First-principles data

Crystal	Space group	Functional	Birefringence	Refractive index
Ca2(CN2)I2	C2/m	r2SCAN, of the electrons alone, at long wavelengths	0.183	1.856